Calculated properties

(100)-oriented intermetallic YPd$_2$Au$_8$ surface (C2/m), 7.2-Å-thick slab
functional: GGA-PBEsol
work function Φ: 4.88 eV

(100)-oriented intermetallic TiAgIn surface (C2/m), 14.3-Å-thick slab
functional: HSE
work function Φ: 4.06 eV

zirconium vanadium tin selenide ZrV$_2$SnSe$_8$ (C2), 2D sheet, thickness of 2 layers
functional: rVV10
work function Φ: 5.56 eV

(110)-oriented intermetallic Hf$_3$Mn$_2$Ir surface (P4/mmm), 8.9-Å-thick slab
functional: HSE
work function Φ: 4.35 eV

barium palladium phosphide BaPd$_8$P$_2$ (C2/m), (001) surface, 7.5-Å-thick slab
functional: r²SCAN
work function Φ: 4.74 eV

hafnium copper silicide HfCu$_2$Si$_2$ (I4/mmm), (100) surface, 5.5-Å-thick slab
functional: GGA-PBEsol
work function Φ: 4.66 eV

barium gallium silicide BaGa$_2$Si$_2$ (Cmcm), (100) surface, 6.4-Å-thick slab
functional: HSE
work function Φ: 3.68 eV

(110)-oriented intermetallic HfPdNi surface (I4mm), 4.6-Å-thick slab
functional: mBEEF
work function Φ: 4.10 eV

(110)-oriented intermetallic MgInSnBi surface (P4mm), 14.6-Å-thick slab
functional: MGGAC
work function Φ: 4.07 eV

lanthanum antimonide La$_2$Sb (P4/nmm), (101) surface, 16.4-Å-thick slab
functional: HSE
work function Φ: 2.46 eV

(101)-oriented intermetallic Ti$_4$RhCo surface (P4/mmm), 11.4-Å-thick slab
functional: LDA
work function Φ: 2.90 eV

niobium molybdenum germanide Nb$_4$MoGe$_3$ (I4/mcm), (101) surface, 4.5-Å-thick slab
functional: HSE
work function Φ: 4.40 eV

Ta4WC5 (C2/m), (100) surface, 13.5 Å film
functional: r²SCAN
work function Φ: 4.25 eV

(110)-oriented intermetallic Rh$_2$Cu$_5$ surface (C2/c), 8.3-Å-thick slab
functional: HSEsol
work function Φ: 4.78 eV

elemental lithium, slab model of the (0001) surface, ca. 15 Å thick, outermost lithium exchanged for silver
functional: r2SCAN+SOC
work function Φ: 3.89 eV

Sc2PtPd, (110) film, about 9 Å thick, with Ni for the outermost Pd
functional: HISS+SOC
work function Φ: 3.61 eV

(110)-oriented intermetallic Ta$_5$Ru surface (P4/mmm), 11.3-Å-thick slab
functional: GGA-PBEsol
work function Φ: 4.66 eV

(10-10)-oriented intermetallic MoCo$_2$ surface (P6$_3$/mmc), 12.0-Å-thick slab
functional: MS1
remark: doubtful
work function Φ: 4.54 eV

(001)-oriented intermetallic NiAu$_8$ surface (I4/mmm), 4.0-Å-thick slab
functional: PBEsol+SOC
work function Φ: 5.46 eV

(11-20)-oriented intermetallic BaPd$_2$Au surface (R-3m), 9.2-Å-thick slab
functional: r²SCAN
work function Φ: 3.53 eV

Au4Al (Cmmm), (010) surface, 14.6 Å film
functional: GGA-PBEsol
work function Φ: 5.19 eV

(110)-oriented intermetallic MgPtPdAl surface (F-43m), 17.4-Å-thick slab
functional: optB88-vdW
work function Φ: 4.27 eV

(100)-oriented intermetallic Ti$_2$TaNb$_8$ surface (C2/m), 11.6-Å-thick slab
functional: HSE
work function Φ: 3.46 eV

scandium cobalt germanide ScCoGe, slab model of the (10-10) surface, ~11 Å thick, indexed on the ordered crystal's axes, outermost Sc replaced by Hf
functional: LDA
remark: doubtful
work function Φ: 3.96 eV

(101)-oriented intermetallic V$_5$Cr$_4$Zn surface (P4/mmm), 5.7-Å-thick slab
functional: HSE
work function Φ: 3.79 eV

(0001)-oriented intermetallic CrCo$_3$ surface (P6$_3$/mmc), 7.8-Å-thick slab
functional: GGA-PBEsol
remark: doubtful
work function Φ: 5.17 eV

lanthanum nickel copper silicide LaNiCuSi$_2$ (P4/nmm), (100) surface, 8.2-Å-thick slab
functional: r2SCAN+rVV10
work function Φ: 3.92 eV

(001)-oriented intermetallic Nb$_2$WMo$_6$ surface (C2/m), 9.8-Å-thick slab
functional: r2SCAN+SOC
work function Φ: 3.65 eV

Ti3IrO (Cmcm), (110) surface, 8.6 Å film
functional: r2SCAN+rVV10
remark: doubtful: the cells may differ in a second way, such as a distortion that only some of them made, so their differences needn't come from the stated change
work function Φ: 3.21 eV

(010)-oriented silver antimony ditelluride surface (C2/m), 6.5-Å-thick slab
functional: GAM
work function Φ: 4.60 eV

(101)-oriented intermetallic Mg$_4$ZrAg$_5$ surface (P4/mmm), 12.4-Å-thick slab
functional: HSE12s
work function Φ: 3.77 eV

Sc6Zr2Ag, (10-10) film, about 15 Å thick (on the ordered crystal's own axes)
functional: HSEsol
work function Φ: 3.71 eV